r2SCAN+rVV10 predicts that the reaction Ta-N + H2S → Ta-SH + H-N of one molecule with one Ta-N bond in amorphous phase of Ta3N5 (isolated glass, no molecule, typical Ta–N bond 2.09 Å, attacked Ta with 5 N, leaving N bonded to 4 Ta, angles to the bond 97°, 99° and 148°) (remark: a learned potential made the glass) has a Bader charge on the attacked Ta atom of 2.53 e and a net Bader charge on the departing N of -1.60 e.